Q: What does LAK give for the neutral Zn vacancy (VZn) in ZnMgO2 (R-3m, rhombohedral) (-1.6% biaxial strain in the (0001) plane (cubic {111}), 28-atom supercell)?
A: The theoretical max. energy gap near E_F is 3.714 eV and the theoretical energy of the lowest unoccupied state relative to the highest occupied state is 0.000 eV.
Measurements on Mg0.5Zn0.5O (alloy) find a band gap of 4.5 eV (film, metastable solid solution).